First-principles data

We ran HSE06 on the complex formed by a magnesium-for-silicon substitution and antisite silicon on the nitrogen sublattice in β-Si3N4 (on the N site with 3 Si neighbours at a mean 1.73 Å, net spin 1 μB at charge 0 and 0 μB at charge -1, in a metastable form at charge 0) (remark: it has rearranged away from the named sites) and found that its mass-weighted displacement ΔQ between the charge states (0/-1) is 2.92 amu^½ Å and its largest displacement of an atom between the charge states (0/-1) is 0.46 Å.
When P on Si's site next to a vacancy of Si in alpha-quartz SiO2 in P3221 (net spin 1 μB at charge 0 and 0 μB at charge -1, in a metastable form at charge 0) is calculated with HSE06, the mass-weighted displacement ΔQ between the charge states (0/-1) is 2.07 amu^½ Å and the largest displacement of an atom between the charge states (0/-1) is 0.18 Å.
We ran DD-r2SCAN on the complex formed by a calcium-for-gallium substitution and a missing oxygen atom in β-Ga2O3 in C2/m (on the Ga site with 4 O neighbours at a mean 1.84 Å and the O site with 3 Ga neighbours at a mean 1.91 Å, net spin 1 μB at charge +2 and 0 μB at charge +1, in a metastable form at charge +1) and found that its mass-weighted displacement ΔQ between the charge states (+2/+1) is 2.91 amu^½ Å and its largest displacement of an atom between the charge states (+2/+1) is 0.23 Å.
We ran DD-r2SCAN on antisite aluminum on the nitrogen sublattice in wurtzite AlN in P63mc (net spin 2 μB at charge 0 and 1 μB at charge -1) and found that its mass-weighted displacement ΔQ between the charge states (0/-1) is 1.50 amu^½ Å and its largest displacement of an atom between the charge states (0/-1) is 0.12 Å.
We ran HISS on the complex formed by a boron-for-gallium substitution and a lithium-for-gallium substitution in α-GaN (net spin 1 μB at charge +1 and 0 μB at charge 0, in a metastable form at charge 0) (remark: the same atoms are lower as another defect) and found that its mass-weighted displacement ΔQ between the charge states (+1/0) is 4.47 amu^½ Å and its largest displacement of an atom between the charge states (+1/0) is 0.45 Å.
We ran HSE06 on a nitrogen-for-oxygen substitution in c-In2O3 (net spin 0 μB at charge +5 and 1 μB at charge +4) (remark: it has rearranged away from the named sites; an unsure charge correction; the same atoms are lower as another defect) and found that its mass-weighted displacement ΔQ between the charge states (+5/+4) is 3.60 amu^½ Å and its largest displacement of an atom between the charge states (+5/+4) is 0.24 Å.
We ran DD-r2SCAN on a rhodium-for-magnesium substitution in rocksalt MgO (net spin 1 μB at charge 0 and 2 μB at charge -1) and found that its mass-weighted displacement ΔQ between the charge states (0/-1) is 1.61 amu^½ Å and its largest displacement of an atom between the charge states (0/-1) is 0.16 Å.
We ran HSE06 on a phosphorus interstitial in cubic GaP (net spin 1 μB at charge 0 and 0 μB at charge -1) and found that its mass-weighted displacement ΔQ between the charge states (0/-1) is 6.89 amu^½ Å and its largest displacement of an atom between the charge states (0/-1) is 0.44 Å.
We ran DD-r2SCAN on P on Si's site in Si2N2O in Cmc21 (net spin 1 μB at charge -2 and 0 μB at charge -3, in a metastable form at charge -2) (remark: it has rearranged away from the named sites; one charge is never the lowest (negative U)) and found that its mass-weighted displacement ΔQ between the charge states (-2/-3) is 2.07 amu^½ Å and its largest displacement of an atom between the charge states (-2/-3) is 0.27 Å.
When the complex formed by a carbon-for-oxygen substitution and a tin-for-hafnium substitution in monoclinic HfO2 in P21/c (on the O site with 3 Hf neighbours at a mean 2.08 Å, net spin 1 μB at charge +3 and 0 μB at charge +2) is calculated with HSE06 (remark: it has rearranged away from the named sites; one charge is never the lowest (negative U)), the mass-weighted displacement ΔQ between the charge states (+3/+2) is 2.52 amu^½ Å and the largest displacement of an atom between the charge states (+3/+2) is 0.27 Å.
When the complex formed by a gallium-for-aluminum substitution and a hydrogen interstitial in corundum (Al2O3) (net spin 1 μB at charge -2 and 0 μB at charge -3, in a metastable form at charge -3) is calculated with r2SCAN (remark: the pair isn't bound at some charges; one charge would lose its carrier to a band), the mass-weighted displacement ΔQ between the charge states (-2/-3) is 1.63 amu^½ Å and the largest displacement of an atom between the charge states (-2/-3) is 0.14 Å.
We ran HSE06 on an In vacancy near the interface of Al2O3 on In-terminated InP(001) (1.2 Å into the InP from interface 1, the upper cation-terminated (001) face of InP against Al2O3, at a site bonded to 2 O + 2 P) (remark: one site in one model; one charge is only metastable; this method missed its lab check; includes rebonding) and found that its mass-weighted displacement ΔQ between the charge states (-1/-3) is 21.2 amu^½ Å.
When an osmium-for-titanium substitution in rutile TiO2 (net spin 1 μB at charge -1 and 0 μB at charge -2) is calculated with r2SCAN (remark: the spin is unsure; depends on the cell's size), the mass-weighted displacement ΔQ between the charge states (-1/-2) is 1.75 amu^½ Å and the largest displacement of an atom between the charge states (-1/-2) is 0.08 Å.
When a gold-for-titanium substitution in antiferrodistortive SrTiO3 (net spin 1 μB at charge 0 and 0 μB at charge -1) is calculated with HISS (remark: one charge is never the lowest (negative U); depends on the cell's size; may include a distortion of the host itself), the mass-weighted displacement ΔQ between the charge states (0/-1) is 4.24 amu^½ Å and the largest displacement of an atom between the charge states (0/-1) is 0.40 Å.
When the complex formed by substitutional carbon and substitutional antimony in diamond cubic Si (net spin 1 μB at charge 0 and 0 μB at charge -1) is calculated with r2SCAN (remark: one charge would lose its carrier to a band), the mass-weighted displacement ΔQ between the charge states (0/-1) is 1.47 amu^½ Å and the largest displacement of an atom between the charge states (0/-1) is 0.28 Å.
We ran DD-r2SCAN on the complex formed by a nitrogen-for-oxygen substitution and antisite zinc on the gallium sublattice in InGaZnO4 in P2/m (with its cations ordered, on the O site with 1 Ga + 3 In neighbours at a mean 2.15 Å, net spin 1 μB at charge +3 and 2 μB at charge +2, in a metastable form at charge +2) (remark: it has rearranged away from the named sites; an unsure charge correction) and found that its mass-weighted displacement ΔQ between the charge states (+3/+2) is 4.14 amu^½ Å and its largest displacement of an atom between the charge states (+3/+2) is 0.22 Å.
When the complex formed by an indium-for-zinc substitution and a missing oxygen atom in zincite (ZnO) (net spin 0 μB at charge +3 and 1 μB at charge +2, in a metastable form at charge +2) is calculated with DD-r2SCAN (remark: one charge is never the lowest (negative U); the pair isn't bound at some charges), the mass-weighted displacement ΔQ between the charge states (+3/+2) is 10.40 amu^½ Å and the largest displacement of an atom between the charge states (+3/+2) is 0.88 Å.
When a missing yttrium atom in bixbyite Y2O3 (on the Y site with 6 O neighbours at a mean 2.28 Å, net spin 1 μB at charge -2 and 0 μB at charge -3) is calculated with HSE06 (remark: one charge is never the lowest (negative U)), the mass-weighted displacement ΔQ between the charge states (-2/-3) is 2.67 amu^½ Å and the largest displacement of an atom between the charge states (-2/-3) is 0.16 Å.
When the complex formed by substitutional aluminum and substitutional sulfur in diamond-cubic Ge (net spin 0 μB at charge +1 and 1 μB at charge 0) is calculated with r2SCAN (remark: depends on the cell's size), the mass-weighted displacement ΔQ between the charge states (+1/0) is 1.04 amu^½ Å and the largest displacement of an atom between the charge states (+1/0) is 0.05 Å.
When the complex formed by a nitrogen-for-arsenic substitution and a hydrogen interstitial in cubic GaAs (net spin 0 μB at charge +1 and 1 μB at charge 0) is calculated with r2SCAN, the mass-weighted displacement ΔQ between the charge states (+1/0) is 3.91 amu^½ Å and the largest displacement of an atom between the charge states (+1/0) is 0.43 Å.
We ran DD-r2SCAN on a cadmium-for-germanium substitution in rutile GeO2 in P42/mnm (net spin 1 μB at charge -1 and 0 μB at charge -2) and found that its mass-weighted displacement ΔQ between the charge states (-1/-2) is 0.98 amu^½ Å and its largest displacement of an atom between the charge states (-1/-2) is 0.07 Å.
We ran HSE06 on an As vacancy near the interface of pseudomorphic Al0.25Ga0.75As on GaAs(001) (9.2 Å into the GaAs from interface 1, at a site bonded to 4 Ga) (remark: one site in one model; the defect moves or rebonds away from this site; not converged with the cell's size; this method missed its lab check; includes rebonding) and found that its mass-weighted displacement ΔQ between the charge states (-1/-3) is 21.5 amu^½ Å.
When Al on C's site in 4H-SiC in P63mc (on the quasi-cubic site of C, net spin 1 μB at charge +2 and 2 μB at charge +1, in a metastable form at charge +1) is calculated with HISS (remark: the same atoms are lower as another defect; the spin is unsure), the mass-weighted displacement ΔQ between the charge states (+2/+1) is 4.04 amu^½ Å and the largest displacement of an atom between the charge states (+2/+1) is 0.54 Å.
We ran HSE06 on an interstitial O atom near the interface of Al2O3 with Al0.25Ga0.75N(0001) (3.8 Å into the amorphous Al2O3 from interface 1, the Ga face, (0001), of Al0.25Ga0.75N against Al2O3, bonded to 2 Al + 1 O at charge 0, bonded to 3 Al at charge -2) (remark: one site in one model; this method missed its lab check; includes rebonding) and found that its mass-weighted displacement ΔQ between the charge states (0/-2) is 10.0 amu^½ Å.